{"compound": "Sr2CdI6", "space_group": "#12", "method": "vdW-DF3-opt1", "calculated smallest direct gap [eV]": 2.115}
{"compound": "FeNiCu2", "space_group": "#99", "method": "PBEsol", "net magnetic moment [μB/atom]": 0.7}
{"compound": "ZnGaAlSeS2Te", "space_group": "#1", "method": "PET-OMat-S+D3(BJ) (machine-learned potential)", "remark": "without LO-TO splitting", "highest zone-center phonon frequency [cm-1]": 428}
{"compound": "ScPt2Al", "space_group": "P63/mmc", "system": "on the lattice of ScPt2Sn", "method": "r2SCAN", "mean distance to the nearest neighbour [Å]": 2.731, "mean distance from the Al site to its 6 nearest neighbours [Å]": 2.670}